First-principles data

Formula	Space group	Case	Theory	Electronic density of states near the Fermi level (within about 0.2 eV) [states/eV per atom]
Ta5Pt(110)	C2/m, monoclinic	6.3 Å slab	DFT-HSE06	0.609
IrNiSi	F-43m	(110) surface, 7.7 Å film	DFT-r2SCAN	0.591